| Compound | Space group | System | Functional | Ionization potential [eV] |
|---|---|---|---|---|
| Ba5SSe4 | Immm | (100) surface, 9.2 Å film | PBEsol+D3(BJ) | 4.0 |